Calculated properties

a mean-field microkinetic model on rev-vdW-DF2 (worse than guessing on published processes) predicts that thermal ALD of Ni2Si on Ni-terminated δ-Ni2Si(100) (axes b < a < c) from Ni(CH2CHCH2)2, then SiH2Cl2 (doses: 10 Pa for 2 s then 100 Pa for 10 s, with 5 s purges) (remark: this model missed its lab check; growth from the precursor alone may be false; the precursor already loosens a ligand as it lands; the model has no sink for the precursor's carbon, so any that stays limits growth; some by-products' volatility is assumed; by-products leave only because the model's crowding weakens their binding; unlimited, CVD-like growth from an endless supply of gas, off the film's composition, with solid C favoured) has a net Ni gain per ALD cycle at a substrate temperature of 400 °C of 95000 atoms/nm² and a net Si gain per ALD cycle at a substrate temperature of 400 °C of 110000 atoms/nm².
a mean-field microkinetic model on RPBE//rev-vdW-DF2 (worse than guessing on published processes) gives thermal ALD of NiSi on Ni/Si-terminated NiSi(111) from Ni(acac)2, then Si2H6 (doses: 10 Pa for 2 s then 100 Pa for 10 s, with 5 s purges, acac: acetylacetonate) (remark: this model missed its lab check; growth from the precursor alone may be false; the model has no sink for the precursor's carbon, so any that stays limits growth; saturation is unsure, as dense layers rebuild the surface; no growth of NiSi; that may be false, as this functional puts deposition too far uphill; not yet steady) a net Ni gain per ALD cycle at a substrate temperature of 200 °C of 0.00 atoms/nm², a net Si gain per ALD cycle at a substrate temperature of 200 °C of 0.019 atoms/nm², a net Ni gain per ALD cycle at a substrate temperature of 300 °C of 0.00 atoms/nm² and a net Si gain per ALD cycle at a substrate temperature of 300 °C of 0.00 atoms/nm².
a mean-field microkinetic model on r2SCAN+rVV10//rev-vdW-DF2 (worse than guessing on published processes) gives thermal ALD of NiSi2 on Si-terminated NiSi2(111) from NiCp2, then SiCl4, then H2 (doses: 10 Pa for 2 s then 100 Pa for 10 s then 100 Pa for 10 s, with 5 s purges) (remark: this model missed its lab check; growth from the precursor alone may be false; the model has no sink for the precursor's carbon, so any that stays limits growth; saturation is unsure, as dense layers rebuild the surface; no growth of NiSi2, with solid C favoured; that may be false, as this functional puts deposition too far uphill; not yet steady) a net Ni gain per ALD cycle at a substrate temperature of 300 °C of 0.023 atoms/nm² and a net Si gain per ALD cycle at a substrate temperature of 300 °C of 0.00 atoms/nm².